Computed values

Compound & Case & Method & Remark & Result \\
\hline
unsupported (101) nanosheet comprising 8 cationic layers of orthorhombic Pbcn-HfO2 & hkl relative to a 4.9 Å × 5.7 Å × 5.2 Å cell, unpassivated & r2SCAN+rVV10 & not checked against measurements & γ_surf (mean of both faces) 1.93 J/m²; energy difference E − E_m (m: bulk monoclinic P21/c phase) 735.5 meV per cation; ΔE_bulk of the parent phase relative to the m-phase (P21/c) 120.4 meV per cation; size of the vacuum-level shift from one face to the other 0.00 eV \\
substrate-free ultrathin film of anatase-type TiO2 (parent space group I41/amd, (112) orientation, 3 cation layers) & pristine surface & r2SCAN on r2SCAN+rVV10 geometries & not checked against measurements & γ_surf (mean of both faces) 0.96 J/m²; size of the vacuum-level shift from one face to the other 0.00 eV \\